Calculated properties

| Crystal | Space group | System | Method | Remark | Result |
|---|---|---|---|---|---|
| Ta₃B₄ | #71 | - | r2SCAN meta-GGA | not checked against measurements | fraction of the Fermi surface area on open sheets 81 %; closed electron pocket share of the Fermi surface area 20 % |
| adatom of chlorine on the (101̄1)-oriented ruthenium surface | - | chlorine coverage of 1.5 nm⁻², most stable position | rev-vdW-DF2 | this method missed its lab check on pure metals | Cl adsorption energy relative to gas-phase HCl − ½ H₂, negative when exothermic -1.87 eV |
| zinc-blende InP | F-43m | interstitial Sb, in the lowest form on its migration path | r2SCAN meta-GGA | a rival form or path lies close; this method missed its lab check | relaxation volume at charge +3, Fermi level at the top of the valence band 41.2 Å3; relaxation volume (charge state +3, electron reservoir at the CBM) 82.3 Å3 |
| ClF₃ on H-terminated Si(110), all top-layer Si dangling bonds capped by H | - | molecular adsorbate, areal density 0.80 nm⁻² | r2SCAN+rVV10 | at best metastable, as a reacted form is lower in r2SCAN+rVV10 | shortest bond length between an Cl atom of the adsorbate and an H atom of the surface 2.01 angstrom; largest change in d(Cl–F) from the free to the adsorbed molecule 0.049 angstrom |
| amorphous In-Ga oxide (In:Ga = 1:5) | - | Ga atom (bonded to 4 O; 3.29 Å from the defect) at interstitial H (charge +1; as a hydroxyl; nearest metals Ga at 2.4 Å, Ga at 2.5 Å, Ga at 2.6 Å, Ga at 2.8 Å and Ga at 3.1 Å) | r2SCAN meta-GGA | not checked against measurements; a learned potential made the glass; includes a lasting rearrangement of the glass; without the cell's charged background, about 0.2 eV higher per unit of positive charge; with the core hole its sign may differ | initial-state Ga 1s core-level shift (CLS) from the mean Ga binding energy in the defect-free film -0.25 eV; initial-state ΔBE(Ga 1s) vs. the same atom without the defect -0.10 eV |
| gas-phase reaction Hf(CH3O)(MeCp)2(CH3) + Si(O)(OSiH3)2 → Hf(OSi(CH3)(OSiH3)2)(CH3O)(MeCp)2 | - | second reactant: a molecular model of a silanone, which is an Si=O; surface modeled: silica | ωB97X-D3(BJ) | - | net atomic charge of Hf in the product from Hirshfeld population analysis 0.63 e; Hirshfeld (stockholder) charge on the silicon atom at the site of reaction in the product 0.54 e |
| RuF* → Ru* + F* on the Al,Ru-terminated (110) face of RuAl | - | - | RPBE//rev-vdW-DF2 | the saddle has no imaginary mode on a rigid slab | activation barrier relative to the adsorbed reactant 0.55 eV |
| formation of [Pt(NO₃)(OH)₃(H₂O)₂] from [Pt(OH)₄(H₂O)₂], NO₃⁻ and H⁺ in aqueous solution with release of H₂O | - | ligand, in any protonation state: nitrate | PBE0-D3(BJ)/SMD//B3LYP-D4 with 12 explicit outer waters | not checked against measurements, and ωB97M-V/SMD's mean absolute error on binding constants is 2.5 log units | base-10 logarithm of the equilibrium constant at 25 °C 2.4 |
| otherwise adsorbate-free InN(101̄0) surface | - | reaction C2H5* → H* + C2H4(g) (β-hydride elimination; the group's β H atom goes to a surface N atom that is three or more bonds from its site) at two bonded surface atoms (In-C2H5 and N-H), 1.61 nm² simulation cell | RPBE//r2SCAN+rVV10 | not checked against measurements | energy barrier 1.04 eV; Eb,rev referenced to the adsorbed products 1.05 eV |
| the reaction RhF6* + Al* → RhF5* + AlF* on Rh(111) precovered with 11.9 Al per nm² | - | 1.01 nm² cell | RPBE//rev-vdW-DF2 | the search may have missed a lower arrangement of the layer; the saddle is mainly another motion than the bond's breaking; further bonds break past the saddle | ΔΔE_TS (covered − clean, each vs. gas phase) -4.34 eV |
| bare GaSb(110) surface | - | reaction Zn (adatom) + Ga (top layer) → Zn (top layer) + Ga (adatom) (incorporation of an adatom), 1.58 nm² simulation cell | HSE06-D3(BJ)//r2SCAN+rVV10 | not checked against measurements; includes a rearrangement of the surface | E_incorp (negative if energetically favourable) -0.20 eV |
| shorted MIM capacitor with Ru(0001) electrodes and a tetragonal (P42/nmc) HfO₂(100) dielectric | - | 8 cation planes thick, clamped to the polar phase's lattice, pseudocubic indices, fourfold axis in the plane along the polar phase's long axis, hcp Ru strained to fit the film, abrupt single-domain model | PBEsol on r2SCAN+rVV10 geometries | not checked against measurements; the electrode is strained by up to 6.4%; the film's middle turned polar | energy relative to the same capacitor with the film in the polar phase 64 meV per formula unit |
| [Ge(C₂O₄)(OH)₄]²⁻(aq) + C₂H₂O₄(aq) ⇌ [Ge(C₂O₄)₂(OH)₂]²⁻(aq) + 2 H₂O | - | ligand, in any protonation state: oxalate | PBE0-D3(BJ)/SMD//B3LYP-D4 with 12 explicit outer waters | not checked against measurements, and ωB97M-V/SMD's mean absolute error on binding constants is 2.5 log units | base-10 logarithm of the equilibrium constant at 25 °C 12.2 |
| dissociation of adsorbed AlCl₃ into adsorbed AlCl₂ and Cl on PF₃-precovered Al/Ir-terminated IrAl(110) (2.9 PF₃/nm²) | - | periodic surface cell of 1.02 square nanometres | RPBE//rev-vdW-DF2 | the clean surface's value is doubtful | ΔΔE_TS (covered − clean, each vs. gas phase) 0.49 eV |
| CuAu-I ordered InGaAs₂ | #115 | antimony substitutional on gallium (Sb_{Ga}), spin state with total moment 0 μB for defect charge +2 and 1 μB for defect charge +1 | HSE06 hybrid DFT | such barriers missed their lab check, and real ones can be far lower | classical electron-capture energy barrier from the crossing of the configuration-coordinate curves, initial charge +2 0.01 eV; activation barrier for capture of an electron at charge +2, Marcus model 0.01 eV; height of the crossing point above the initial-state minimum in the configuration coordinate diagram, hole capture at q = +1 0.14 eV; Eb (Marcus), hole capture, q = +1 0.16 eV |
| unpassivated a-Al₂O₃ | - | one impact of a neutral 25 eV Ar atom, θ = 0°, impact point 0.1 Å from the topmost atom, O, trajectory 0.10 Å from top-level O and 1.49 Å from Al lying 0.5 Å beneath the top, T = 0 K | r2SCAN+rVV10 on r2SCAN geometries | not checked against measurements; one trajectory, not a mean; a learned potential made the glass | lasting change in total energy on going from the undisturbed target and free incident particle to the relaxed target plus any departed particles at rest 0.62 eV |